Computed values

Formula  Symmetry  Case  Functional  Donor ionisation energy (E_C − E_D) [eV]  Acceptor transition level relative to the valence band maximum [eV]  Deepest defect transition level, from the nearer of the VBM and CBM [eV]
monoclinic Ca2Hf3O8  C2/m  Al_{i}  r2SCAN, against HSE06's band edges  0.98  5.17  1.28